harmonic transition-state theory on RPBE//rev-vdW-DF2 gives acac(ads) + NH₃(ads) → Hacac(ads) + NH₂(ads) on Cu(111) (Hacac: acetylacetone (enol), acac: acetylacetonate) (remark: a lower minimum lies just before the saddle) a log10 of the forward rate constant in s⁻¹ (200 °C, per site at unit coverages) of 5.4, a log10 of the forward rate constant in s⁻¹ (300 °C, per site at unit coverages) of 6.5 and a log10 of the forward rate constant in s⁻¹ (400 °C, per site at unit coverages) of 7.3.

DD-r²SCAN gives Fe on Ga's site in InGaZnO4 (P2/m) (with its cations ordered, net spin 4 μB at charge +1 and 5 μB at charge 0) (remark: such values missed their lab check) a relaxation energy (charge +1, from the geometry of charge 0) of 0.86 eV, a Huang Rhys factor (charge +1, from the geometry of charge 0) of 18, an effective phonon energy (charge +1, along the +1/0 configuration coordinate) of 43 meV, a relaxation energy (charge 0, from the geometry of charge +1) of 1.16 eV, a Huang Rhys factor (charge 0, from the geometry of charge +1) of 24 and an effective phonon energy (charge 0, along the +1/0 configuration coordinate) of 45 meV.